First-principles data

Compound & Case & Method & Result \\
\hline
pair of neutral Sn and Ir atoms in vacuum & in the lowest electronic state located & scalar-relativistic r²SCAN & excitation energy from the lowest to the next electron configuration found at 0.4 Å 0.42 eV; excitation energy from the lowest to the next electron configuration found at 0.45 Å 0.77 eV; excitation energy from the lowest to the next electron configuration found at 0.5 Å 0.83 eV; excitation energy from the lowest to the next electron configuration found at 0.9 Å 0.93 eV; excitation energy from the lowest to the next electron configuration found at 1 Å 0.31 eV; excitation energy from the lowest to the next electron configuration found at 1.1 Å 0.47 eV \\
pair of neutral Kr and Lu atoms in vacuum & in the lowest electronic state located & scalar-relativistic r²SCAN & excitation energy from the lowest to the next electron configuration found at 3.25 Å 0.07 eV; excitation energy from the lowest to the next electron configuration found at 3.5 Å 0.06 eV; excitation energy from the lowest to the next electron configuration found at 3.75 Å 0.04 eV \\
pair of neutral Fe and In atoms in vacuum & in the lowest electronic state located & scalar-relativistic r²SCAN & excitation energy from the lowest to the next electron configuration found at 0.45 Å 0.06 eV; excitation energy from the lowest to the next electron configuration found at 0.8 Å 0.93 eV; excitation energy from the lowest to the next electron configuration found at 0.9 Å 0.07 eV; excitation energy from the lowest to the next electron configuration found at 1 Å 0.59 eV; excitation energy from the lowest to the next electron configuration found at 1.1 Å 0.17 eV; excitation energy from the lowest to the next electron configuration found at 1.2 Å 0.36 eV \\
pair of neutral Li and Ca atoms in vacuum & in the lowest electronic state located & scalar-relativistic r²SCAN & excitation energy from the lowest to the next electron configuration found at 1 Å 0.03 eV; excitation energy from the lowest to the next electron configuration found at 1.1 Å 0.04 eV; excitation energy from the lowest to the next electron configuration found at 1.2 Å 0.10 eV; excitation energy from the lowest to the next electron configuration found at 1.3 Å 0.13 eV; excitation energy from the lowest to the next electron configuration found at 1.4 Å 0.13 eV; excitation energy from the lowest to the next electron configuration found at 1.5 Å 0.11 eV \\
an isolated pair of neutral Cu and Br atoms & lowest electronic state found & scalar-relativistic r²SCAN & excitation energy from the lowest to the next electron configuration found at 0.3 Å 0.82 eV; excitation energy from the lowest to the next electron configuration found at 0.4 Å 0.67 eV; excitation energy from the lowest to the next electron configuration found at 0.45 Å 0.24 eV; excitation energy from the lowest to the next electron configuration found at 0.5 Å 0.44 eV; excitation energy from the lowest to the next electron configuration found at 0.6 Å 0.62 eV \\
an isolated pair of neutral Ar and Nb atoms & lowest electronic state found & scalar-relativistic r²SCAN & excitation energy from the lowest to the next electron configuration found at 0.7 Å 0.15 eV; excitation energy from the lowest to the next electron configuration found at 0.8 Å 0.40 eV; excitation energy from the lowest to the next electron configuration found at 0.9 Å 0.43 eV; excitation energy from the lowest to the next electron configuration found at 1 Å 0.08 eV; excitation energy from the lowest to the next electron configuration found at 1.1 Å 0.03 eV; excitation energy from the lowest to the next electron configuration found at 1.2 Å 0.22 eV \\
an isolated pair of neutral Ga and Cd atoms & lowest electronic state found & scalar-relativistic r²SCAN & excitation energy from the lowest to the next electron configuration found at 1.5 Å 0.10 eV; excitation energy from the lowest to the next electron configuration found at 1.6 Å 0.34 eV; excitation energy from the lowest to the next electron configuration found at 1.8 Å 0.77 eV; excitation energy from the lowest to the next electron configuration found at 2.4 Å 0.77 eV; excitation energy from the lowest to the next electron configuration found at 2.6 Å 0.54 eV \\
pair of neutral H and Co atoms in vacuum & in the lowest electronic state located & scalar-relativistic r²SCAN & excitation energy from the lowest to the next electron configuration found at 1.1 Å 0.10 eV; excitation energy from the lowest to the next electron configuration found at 1.2 Å 0.13 eV \\
pair of neutral As and Re atoms in vacuum & in the lowest electronic state located & scalar-relativistic r²SCAN & excitation energy from the lowest to the next electron configuration found at 0.35 Å 0.11 eV; excitation energy from the lowest to the next electron configuration found at 0.4 Å 0.29 eV; excitation energy from the lowest to the next electron configuration found at 0.5 Å 0.55 eV; excitation energy from the lowest to the next electron configuration found at 1.2 Å 0.29 eV; excitation energy from the lowest to the next electron configuration found at 1.3 Å 0.12 eV; excitation energy from the lowest to the next electron configuration found at 1.4 Å 0.07 eV \\
an isolated pair of neutral V and Zr atoms & lowest electronic state found & scalar-relativistic r²SCAN & excitation energy from the lowest to the next electron configuration found at 1.5 Å 0.01 eV; excitation energy from the lowest to the next electron configuration found at 1.6 Å 0.43 eV; excitation energy from the lowest to the next electron configuration found at 1.8 Å 0.51 eV; excitation energy from the lowest to the next electron configuration found at 2 Å 0.25 eV \\
pair of neutral Ru and Rh atoms in vacuum & in the lowest electronic state located & scalar-relativistic r²SCAN & excitation energy from the lowest to the next electron configuration found at 1.3 Å 0.70 eV; excitation energy from the lowest to the next electron configuration found at 1.4 Å 0.73 eV; excitation energy from the lowest to the next electron configuration found at 1.5 Å 0.29 eV; excitation energy from the lowest to the next electron configuration found at 1.6 Å 0.21 eV; excitation energy from the lowest to the next electron configuration found at 1.8 Å 0.27 eV; excitation energy from the lowest to the next electron configuration found at 2 Å 0.13 eV \\
pair of neutral K and Xe atoms in vacuum & in the lowest electronic state located & scalar-relativistic r²SCAN & excitation energy from the lowest to the next electron configuration found at 0.3 Å 0.16 eV; excitation energy from the lowest to the next electron configuration found at 0.8 Å 0.37 eV; excitation energy from the lowest to the next electron configuration found at 1 Å 0.55 eV; excitation energy from the lowest to the next electron configuration found at 1.1 Å 0.36 eV; excitation energy from the lowest to the next electron configuration found at 1.2 Å 0.67 eV; excitation energy from the lowest to the next electron configuration found at 1.3 Å 0.32 eV \\